dissociative electron ionisation of an isolated BCl(NH3) molecule into BCl⁺, neutral NH3 and 2 outgoing electrons | CCSD(T)//ωB97X-D3(BJ) (remark: not checked against measurements) | thermodynamic threshold energy at 0 K: 10.15 eV
the gas-phase dissociative electron attachment e⁻ + AuMe3(PMe3) → AuMe2(PMe3) + CH3⁻ | ωB97M-V//ωB97X-D3(BJ) (remark: not checked against measurements) | thermodynamic threshold energy at 0 K: 2.43 eV
gas-phase dissociative ionization e⁻ + AlMe2(iBu) → AlMe(iBu) + CH3⁺ + 2 e⁻ | r2SCAN-D4//ωB97X-D3(BJ) (remark: not checked against measurements) | thermodynamic threshold energy at 0 K: 13.40 eV
the gas-phase dissociative electron attachment e⁻ + ICl3 → ICl2⁻ + Cl | PBE0-D3(BJ)//ωB97X-D3(BJ) (remark: not checked against measurements) | thermodynamic threshold energy at 0 K: -2.72 eV
gas-phase dissociative electron attachment e⁻ + PdMe2 → PdMe⁻ + CH3 | PBE0-D3(BJ)//ωB97X-D3(BJ) (remark: not checked against measurements) | thermodynamic threshold energy at 0 K: 1.07 eV
dissociative electron ionization of gaseous Cu(O2CH) to rearranged O2CH⁺ + Cu + 2e⁻ | r2SCAN-D4//ωB97X-D3(BJ) (remark: not checked against measurements) | thermodynamic threshold energy at 0 K: 11.12 eV
the gas-phase dissociative ionization e⁻ + MoS2 → MoS⁺ + S + 2 e⁻ | B2GP-PLYP-D3(BJ)//ωB97X-D3(BJ) (remark: not checked against measurements; spin-contaminated) | thermodynamic threshold energy at 0 K: 12.32 eV
gas-phase dissociative electron attachment e⁻ + SiMe3(nBu) → SiMe3 + nBu⁻ | B2GP-PLYP-D3(BJ)//ωB97X-D3(BJ) (remark: not checked against measurements) | thermodynamic threshold energy at 0 K: 3.85 eV
gas-phase dissociative electron attachment e⁻ + SiMe3(OiPr) → SiMe2(OiPr) + CH3⁻ | ωB97M-V//ωB97X-D3(BJ) (remark: not checked against measurements) | thermodynamic threshold energy at 0 K: 4.01 eV
gas-phase DI channel e⁻ + AlFCl → 2e⁻ + AlCl⁺ + F | B2GP-PLYP-D3(BJ)//ωB97X-D3(BJ) (remark: not checked against measurements) | thermodynamic threshold energy at 0 K: 13.77 eV
gas-phase dissociative ionization e⁻ + ZnEt2(NCMe) → ZnEt2⁺ + MeCN + 2 e⁻, NCMe: acetonitrile | ωB97M-V//ωB97X-D3(BJ) (remark: not checked against measurements) | thermodynamic threshold energy at 0 K: 8.41 eV
gas-phase dissociative ionization e⁻ + Y(vinyl)Cl2 → Y(vinyl)Cl⁺ + Cl + 2 e⁻ | B2GP-PLYP-D3(BJ)//ωB97X-D3(BJ) (remark: not checked against measurements) | thermodynamic threshold energy at 0 K: 11.34 eV
gas-phase DEA reaction AlHFCl + e⁻ → AlFCl + H⁻ | CCSD(T)//ωB97X-D3(BJ) (remark: not checked against measurements) | thermodynamic threshold energy at 0 K: 2.91 eV
gas-phase ion-pair dissociation e⁻ + TiOI → TiI⁺ + O⁻ + e⁻ | B2GP-PLYP-D3(BJ)//ωB97X-D3(BJ) (remark: not checked against measurements) | thermodynamic threshold energy at 0 K: 12.64 eV
gas-phase DEA reaction MnBr3 + e⁻ → MnBr2 + Br⁻ | B2GP-PLYP-D3(BJ)//ωB97X-D3(BJ) (remark: not checked against measurements) | thermodynamic threshold energy at 0 K: -2.28 eV
gas-phase dissociative ionization e⁻ + AlH2Ph → AlHPh + H⁺ + 2 e⁻ | CCSD(T)//ωB97X-D3(BJ) (remark: not checked against measurements) | thermodynamic threshold energy at 0 K: 17.24 eV
gas-phase dissociative ionization e⁻ + InMe3(PMe3) → InMe2(PMe3)⁺ + CH3 + 2 e⁻ | PBE0-D3(BJ)//ωB97X-D3(BJ) (remark: not checked against measurements) | thermodynamic threshold energy at 0 K: 7.43 eV
gas-phase ion-pair formation e⁻ + MoO2(NMe2) → MoO2⁻ + NMe2⁺ + e⁻ | ωB97M-V//ωB97X-D3(BJ) (remark: not checked against measurements; unsure, as CCSD(T) disagrees; a ground state's spin is unsure; the ion is taken intact, though it has a lower isomer) | thermodynamic threshold energy at 0 K: 10.55 eV
electron-induced cleavage of a free W(CO)(NH3) molecule into neutral W(NH3), the CO⁺ fragment ion and 2 outgoing electrons | PBE0-D3(BJ)//ωB97X-D3(BJ) (remark: not checked against measurements) | thermodynamic threshold energy at 0 K: 15.78 eV
O2CH⁻ formation from TaCl4(O2CH) by gas-phase DEA with loss of neutral TaCl4 | ωB97M-V//ωB97X-D3(BJ) (remark: not checked against measurements) | thermodynamic threshold energy at 0 K: 0.72 eV
appearance of O⁺ from gaseous InOBr under electron impact (co-products: InBr + 2 e⁻) | r2SCAN-D4//ωB97X-D3(BJ) (remark: not checked against measurements) | thermodynamic threshold energy at 0 K: 16.11 eV
gas-phase ion-pair formation e⁻ + SiHMeCl → SiMeCl⁺ + H⁻ + e⁻ | B2GP-PLYP-D3(BJ)//ωB97X-D3(BJ) (remark: not checked against measurements) | thermodynamic threshold energy at 0 K: 10.38 eV
gas-phase ion-pair formation e⁻ + InMe2(SH) → InMe2⁺ + SH⁻ + e⁻ | CCSD(T)//ωB97X-D3(BJ) (remark: not checked against measurements) | thermodynamic threshold energy at 0 K: 7.02 eV
gas-phase DI channel e⁻ + AsH2I → 2e⁻ + AsHI⁺ + H | ωB97M-V//ωB97X-D3(BJ) (remark: not checked against measurements) | thermodynamic threshold energy at 0 K: 11.42 eV
gas-phase dissociative electron attachment e⁻ + ZnMe(SMe) → Zn(SMe) + CH3⁻ | PBE0-D3(BJ)//ωB97X-D3(BJ) (remark: not checked against measurements) | thermodynamic threshold energy at 0 K: 3.06 eV
gas-phase ion-pair formation e⁻ + GeF4(NHMe2) → GeF4⁻ + HNMe2⁺ + e⁻ | ωB97M-V//ωB97X-D3(BJ) (remark: not checked against measurements) | thermodynamic threshold energy at 0 K: 7.68 eV
gas-phase DEA reaction SiFCl2Br + e⁻ → SiFClBr + Cl⁻ | ωB97M-V//ωB97X-D3(BJ) (remark: not checked against measurements) | thermodynamic threshold energy at 0 K: 1.22 eV
dissociative electron attachment to gas-phase ZrHF yielding ZrH⁻ + F | B2GP-PLYP-D3(BJ)//ωB97X-D3(BJ) (remark: not checked against measurements; spin-contaminated) | thermodynamic threshold energy at 0 K: 6.13 eV
gas-phase dissociative electron attachment e⁻ + ZrEtCl3 → ZrEtCl2⁻ (rearranged) + Cl | ωB97M-V//ωB97X-D3(BJ) (remark: not checked against measurements; a ground state's spin is unsure) | thermodynamic threshold energy at 0 K: 4.06 eV
gas-phase DEA reaction AlF(OH)2 + e⁻ → Al(OH)2 + F⁻ | ωB97M-V//ωB97X-D3(BJ) (remark: not checked against measurements) | thermodynamic threshold energy at 0 K: 3.44 eV
gas-phase dissociative attachment (e + SiH2(OH) → OH + SiH2⁻) | ωB97M-V//ωB97X-D3(BJ) (remark: not checked against measurements) | thermodynamic threshold energy at 0 K: 3.14 eV
gas-phase DI channel e⁻ + IrF(NH2) → 2e⁻ + Ir(NH2)⁺ + F | r2SCAN-D4//ωB97X-D3(BJ) (remark: not checked against measurements; a ground state's spin is unsure) | thermodynamic threshold energy at 0 K: 12.98 eV